{"formula": "a-InGaZnO4 (cooling rate 3 K/ps)", "case": "O atom (bonded to 1 In, 1 Ga and 1 Zn; 2.66 Å from the defect) at an O vacancy holding one H (charge -1; as H on metal; the missing O was bonded to 2 Ga and 1 Zn; nearest metals Zn at 1.4 Å, Ga at 1.4 Å, Ga at 2.0 Å, Zn at 3.4 Å and Zn at 3.7 Å)", "xc": "DFT (r2SCAN)", "remark": "not checked against measurements; a learned potential made the glass; it may ionize in a larger cell; metals trap two of the electrons, and in HSE06 such forms are almost never as stable as charge +1; without the cell's charged background, about 0.2 eV higher per unit of positive charge; with the core hole its sign may differ", "ΔEB(O 1s, initial state) with respect to the pristine-film O average [eV]": -0.35, "ΔEB(O 1s, initial state) with respect to the same site in the defect-free cell [eV]": -0.39}
{"formula": "amorphous In-Ga-Zn oxide (In:Ga:Zn = 3:1:1)", "case": "O atom (neighbours Ga at 1.88 Å (which has 4 O), Zn at 2.04 Å (3 O), In at 2.12 Å (5 O), Zn at 2.15 Å (5 O); 2.56 Å from the defect) at an O vacancy (charge 0; the missing O was bonded to 2 In and 2 Zn; nearest metals In at 1.8 Å, Zn at 2.0 Å, Zn at 2.1 Å, In at 2.4 Å and Zn at 3.2 Å)", "xc": "DFT (r2SCAN)", "remark": "not checked against measurements; a learned potential made the glass; with the core hole its sign may differ", "ΔEB(O 1s, initial state) with respect to the pristine-film O average [eV]": 0.68, "ΔEB(O 1s, initial state) with respect to the same site in the defect-free cell [eV]": 0.34}